Simulation summary

* amorphous indium gallium oxide with an atomic In:Ga ratio of 1:5, O atom (bonded to 3 Ga; 3.50 Å from the defect) at an O vacancy (charge +2; the missing O was bonded to 3 Ga; nearest metals Ga at 1.9 Å, Ga at 2.2 Å, Ga at 2.8 Å, Ga at 3.0 Å and Ga at 3.3 Å): HSE06 on r2SCAN geometries (remark: such values missed their lab check; a learned potential made the glass; includes a lasting rearrangement of the glass) quadrupole coupling C_Q of ¹⁷O 6.17 MHz
* interstitial O near the interface of orthorhombic HfO2(100) on amorphous SiO2, 0.1 Å into the orthorhombic HfO2 from interface 1, bonded to 4 Hf at charge +1, bonded to 3 Hf at charge -2, Fermi level at the VBM of orthorhombic HfO2, against O2 molecules: HISS (remark: one site in one model; its depth differs with its charge; not checked against measurements) formation energy (charge -1) 5.21 eV, formation energy (charge -2) 7.60 eV
* monoclinic zirconium oxide, complex of a Cl-for-O substitution and a Ge-for-Zr substitution (Cl_O–Ge_Zr), O site (3 × Zr, 2.05–2.16 Å), q = -1: r2SCAN meta-GGA Bader charge of O (one atom 3.2 Å from the defect's centre) -1.34 e, Bader charge of O (one atom 3.3 Å from the defect's centre) -1.36 e, Bader charge of Zr (one atom 3.4 Å from the defect's centre) 2.58 e, Bader charge of O (mean over 2 atoms 3.6 Å from the defect's centre) -1.36 e, Bader charge of O (mean over 2 atoms 3.9 Å from the defect's centre) -1.31 e, Bader charge of Zr (one atom 4.3 Å from the defect's centre) 2.66 e
* 6-atom Nb nanocluster on adsorbate-free beta-Si3N4(0001), lowest total energy among the structures sampled, no cluster-surface reaction: HSE06+D3(BJ)//r2SCAN+rVV10 (remark: the same calculation in r2SCAN+rVV10 missed its lab check; an atom lies within the surface; rests on an intact structure that is metastable against reacting with the surface; the surface is metastable, as it has a lower form) binding energy per atom against isolated adatoms (positive if bound) -0.42 eV
* Ge(100)-(2×1), with one Cl on each dimer atom, one impact of a neutral 50 eV Ar atom, incident along the normal, aimed at a point 0.1 Å from the middle of the widest gap between the top atoms, on a line that passes 0.09 Å from Ge 2.6 Å below the top and 1.91 Å from Ge 4.0 Å below the top, slab at 0 K: r2SCAN molecular dynamics (remark: one trajectory, not a mean) closest approach of the projectile to any Cl atom 2.76 Å, closest approach of the projectile to any Ge atom 1.34 Å, greatest recoil energy of any of the slab's Ge atoms 35.53 eV, greatest recoil energy of any of the slab's Cl atoms 0.23 eV
* layered hexagonal (held flat) Al0.67Sc0.33N with Ti on 8.33% of the cation sites and C on 8.33% of the anion sites, stress-free, one quasi-random Al28Sc16Ti4C4N44 cell: r2SCAN+rVV10 (remark: not checked against measurements) lattice constant a 3.452 Å, lattice constant c 4.315 Å
* aqueous conversion of [Sc(C6H4O2)(H2O)4]⁺ (octahedral, singlet, ligand bound by 2 phenolic O) to [Sc(C6H5O2)(OH)(H2O)3]⁺ (octahedral, singlet, ligand bound by 1 phenolic O and 1 phenolic OH, protonated at coordinated phenolic O), balanced by liquid water; ligand, in any protonation state: catecholate: ωB97M-V/SMD//B3LYP-D4 with no outer waters (remark: not checked against measurements) standard Gibbs energy change at 25 °C 15.5 kJ/mol
* a-HfAl2O5, reaction Al-O + H2 → Al-H + H-O of one molecule with one Al-O bond, pre-reaction complex at one 1.66 Å bond chosen for a low-energy transition state, attacked Al bonded to 4 O, leaving O bonded to 2 Al, Al–O–Al angle 139°: r2SCAN+rVV10 (remark: a learned potential made the glass; other bonds change too) distance from the attacked Al to the leaving O 1.68 Å, distance from the attacked Al to the molecule's attacking H 2.50 Å, distance from the molecule's attacking H to the transferred H 0.75 Å, distance from the leaving O to the transferred H 2.25 Å
* NbN(100), initially unterminated, after 1.3 N/nm² were exchanged for 3 Cl each, A = 0.78 nm² per surface cell: r2SCAN+rVV10 mean Bader charge (added Cl bonded to 1 Nb) -0.62 e, mean Cl-Nb bond length (added Cl bonded to 1 Nb) 2.380 Å
* isolated Bi adatom on the bare AlN(10-10) surface: transition-state theory on PBEsol with r2SCAN+rVV10's prefactor (remark: the same calculation in r2SCAN+rVV10 missed its lab check on barriers) rate per path of hopping in the easiest direction (25 °C) 56000 s⁻¹, rate per path of hopping in the easiest direction (100 °C) 1.8e+06 s⁻¹, rate per path of hopping in the easiest direction (250 °C) 9e+07 s⁻¹, rate per path of hopping in the easiest direction (400 °C) 7.9e+08 s⁻¹
* O vacancy plus F close to the interface between Al2O3 and the (0001) face of Al0.25Ga0.75N, N-face (000-1) Al0.25Ga0.75N/a-Al2O3 interface 2, 1.1 Å into the Al2O3: HISS (remark: one site in one model; shallow levels aren't counted) stable charge across the gap of Al0.25Ga0.75N 1 e
* ordered Hf0.5Zr0.5O2 (Pc, no. 7), Sb-for-Hf substitution (Sb_Hf), polar orthorhombic phase, Hf and Zr in alternate (001) planes, charge 0, spin 1/2, about C1 symmetry, nucleus: Zr with 7 O at 2.05 to 2.31 Å, 3.6 Å from the atom with the most spin: HSE06 hybrid DFT (remark: this charge is never the stable one; the isotropic part is numerically unsure by about 3 MHz; the isotropic part lacks core polarization) principal ⁹¹Zr hyperfine value (smallest in size) 2.95 MHz, principal ⁹¹Zr hyperfine value (middle in size) 3.49 MHz, principal ⁹¹Zr hyperfine value (largest in size) 3.94 MHz
* hydroxylated m-HfO2(001) at a bridging OH coverage of 7.6 nm⁻², O atom (bonded to N, and to Hf of the surface) of intact adsorbed N2O, coverage 0.95 × 10¹⁴ cm⁻²: r2SCAN ΔSCF on r2SCAN+rVV10 geometries (remark: its lab check passed, but had no case like this) initial-state part of the O 1s shift (relative to the substrate's own line) 3.86 eV
* Ge,Ti co-doped antipolar orthorhombic Pbca Hf0.5Zr0.5O2 with 6.25% Ge and 6.25% Ti on the cation sites, fully relaxed, single Hf14Zr14Ge2Ti2O64 SQS: DFT-LDA (remark: not checked against measurements) theoretical band gap (counting any defect levels) 2.85 eV
* clean W(110) surface after addition of 7.1 Cl/nm², recoil ejection of WCl from the surface, 12.68 eV outward recoil normal to the surface applied to all of WCl including shared ligands, one trajectory, 10 W-W, 1 W-Cl, 2 Cl-W bonds to the surface, W 1.93 Å below the highest atom, A = 0.85 nm², T = 0 K: r2SCAN molecular dynamics gain in potential energy (at 16.15 fs) 1.39 eV, gain in potential energy (at 33.79 fs) 3.41 eV, gain in potential energy (at 53.72 fs) 4.62 eV, gain in potential energy (at 76.16 fs) 6.67 eV, gain in potential energy (at 101.92 fs) 8.03 eV, gain in potential energy (at 136.14 fs) 9.51 eV
* trinickel aluminide (Ni3Al) (Pm-3m, no. 221), I interstitial (I_i), I_Al plus the kicked-out Al atom, p_HI = p_H2 = 1 bar, competing compounds not considered: RPBE on rescaled r2SCAN geometries (remark: not checked against measurements; run without spin, though r2SCAN would give the crystal moments; the lowest interstitial has a host atom off its site, which may take a high barrier to reach; in the undisturbed crystal it would dissolve less, bind to vacancies much more strongly and perhaps move faster; the small cell strains the interstitial, raising its energy) log10 of the solubility in I atoms per host atom (100 °C) -87.3, log10 of the solubility in I atoms per host atom (400 °C) -50.1, log10 of the solubility in I atoms per host atom (800 °C) -32.8
* metallic rhodium (Rh) (Fm-3m, no. 225), cleavage through a sheet of Ru on Rh sites in the (111) plane, 4.0 Ru atoms/nm² (1 per 4 primitive surface cells), charge-neutral supercell, cleaved between atomic layers 2.19 Å apart: RPBE on rescaled r2SCAN geometries (remark: not checked against measurements; may be of another magnetic state) relaxed work of separation (both faces together) 3.82 J/m²
* post-reaction complex of the gas-phase protolysis CrO2Cl2 + N2H4 → CrO2(NH2NH)Cl + HCl, total electron spin 0: ωB97X-D3(BJ) (remark: spin-contaminated) H-Cl distance (bond that the reaction forms) 1.30 Å, H-Cl Mayer bond order (bond that the reaction forms) 0.91
* gas-phase formation of WO(NH2)2Cl2 and HCl from WO(NH2)Cl3 and NH3 by protonolysis: r2SCAN-D4 on a saddle from the learned potential OrbMol-v2 (remark: not checked against measurements; DFT didn't confirm this saddle) transition-state electronic energy relative to the separated reactants (singlet path) 5.6 kJ/mol
* bare Si(100) in the p(2×2) buckled-dimer reconstruction, N atom (in C6H18N3Ti; bonded to 2 C and Ti, and to Si of the surface) of the adsorbed product of the step Ti(NMe2)4 → Ti(NMe2)3* + NMe2*, coverage 0.85 × 10¹⁴ cm⁻²: HSE06 ΔSCF on r2SCAN+rVV10 geometries (remark: not checked against measurements; the product may have lower forms) core-level N 1s binding-energy shift (relative to N bonded to 2 C and Ti in gaseous Ti(NMe2)4) 1.77 eV
* gallium(III) phosphide (GaP), K-for-Ga substitution (K_Ga): HSE06 hybrid DFT (remark: a further charge may be stable) highest stable charge 0.00 e, lowest stable charge -2 e
* one O atom on free-standing monolayer h-BN with a four-atom hole (one N and its three neighbours) whose 6 rim atoms are replaced by O: r2SCAN+rVV10 (remark: r2SCAN+rVV10 missed the one such barrier measured; the top is that of leaving the landing site, not of the opening itself; assumes that the spin changes freely; changing places with one of the sheet's atoms may be far easier) barrier to pass through the sheet from where it lands 1.77 eV
* P_Si–H complex near the Si(001)/Si2N2O interface, z = 3.5 Å into Si, with z = 0 at interface 1: HSE06 hybrid DFT (remark: one site in one model; includes a wider rearrangement of the stack; an unsure charge correction; not checked against measurements) passivation reaction energy (negative if exothermic) exchanging atoms with H2 molecules (Fermi level at mid-gap of Si) -0.80 eV
* amorphous indium gallium oxide with an atomic In:Ga ratio of 1:2, In atom (bonded to 5 O; 2.54 Å from the defect) at an O vacancy (charge +2; the missing O was bonded to 1 In and 2 Ga; nearest metals Ga at 1.7 Å, Ga at 2.0 Å, In at 2.5 Å, Ga at 3.0 Å and Ga at 3.0 Å): HSE06 on r2SCAN geometries (remark: such values missed their lab check, which had only other elements; a learned potential made the glass) quadrupole coupling C_Q of ¹¹⁵In 252 MHz